Calculated properties

SevenNet-l3i5 (machine-learned potential) gives the (010) surface plane of orthorhombic ordered PbZr0.5Ti0.5O3 (space group Amm2, orthorhombic) (12.0 Å thick layer) a surface energy γ of 0.62 J/m^2.